Simulation summary

Cd2InAsS2 (space group Cmc21) (bands: hse06, direction: fastest, kelvin: 300, field: 100, length: 50) was studied in ensemble Monte Carlo (on r²SCAN's valleys corrected by HSE06), where its maximum electron drift velocity equals 2.28 10⁷ cm/s, its electric field to reach 90% of the maximum electron drift velocity equals 21 kV/cm, its field E_peak of maximum electron drift velocity equals 27 kV/cm, its relative decrease in electron velocity between the peak-velocity field and twice that field equals 32 %, its electron drift velocity under an applied field of 100 kV/cm equals 1.06 10⁷ cm/s and its ensemble-averaged electron energy at a field strength of 100 kV/cm equals 1.231 eV.
Within ensemble Monte Carlo (on r²SCAN's valleys corrected by HSE06), MgIn3GeP5 (space group C2221) (bands: hse06, direction: fastest, kelvin: 300, field: 100, length: 50) is found to have a maximum electron drift velocity of 1.55 10⁷ cm/s, an electric field to reach 90% of the maximum electron drift velocity of 9.5 kV/cm, a field E_peak of maximum electron drift velocity of 14 kV/cm, a relative decrease in electron velocity between the peak-velocity field and twice that field of 32 %, an electron drift velocity under an applied field of 100 kV/cm of 0.75 10⁷ cm/s and an ensemble-averaged electron energy at a field strength of 100 kV/cm of 0.356 eV.